First-principles data

| formula | symmetry | functional | magnitude of the Ti quadrupole coupling constant [MHz] | highest Ti NQR frequency [MHz] | principal component of the electric field gradient at the boron site [×10²¹ V/m²] | EFG asymmetry parameter η at the B site | magnitude of the B quadrupole coupling constant [MHz] | highest B NQR frequency [MHz] |
|---|---|---|---|---|---|---|---|---|
| orthorhombic ZrTiB$_{4}$ | Immm, no. 71 | r2SCAN meta-GGA | 15.7 | 3.36 | 0.32 | 0.35 | 0.312 | 0.159 |